Crystal & Space group & Method & Incompressibility [GPa] \\
\hline
monoclinic Ge1 Hf3 Si1 Zr1 & C2 & PET-MAD-S 1.6 (machine-learned potential) & 121 \\
Sn5SSe3Te & R3m & DFT (PBEsol) & 55 \\